* AuB [I4/mmm, no. 139], keeping the PtB lattice: r²SCAN electronic DOS in a window of about ±0.2 eV centered on the Fermi energy 0.399 states/eV per atom, mean carrier speed at the Fermi energy 7.334 10⁵ m/s, free-carrier plasma energy averaged over all directions 6.814 eV, bare in-plane plasma frequency ω_p,ab 7.671 eV, c-axis Drude plasma frequency 4.650 eV, ρ_0λ averaged over transport directions 8.592 10⁻¹⁶ Ω m²